DFT results

r2SCAN meta-GGA run on U3CdCs4O12 (Im-3m) finished: EFG asymmetry parameter η at the U site = 0.00
r2SCAN meta-GGA run on Mn2CeGe2 (I4/mmm) finished: largest on-site spin moment (sphere-integrated) = 3.65 Bohr magnetons